Calculated properties

Crystal & Symmetry & Method & Lattice thermal conductivity along the most conductive direction at 300 K (BTE, r2SCAN) [W/(m·K)] \\
\hline
hafnium tungstate & C2/c & r²SCAN & 2.70 \\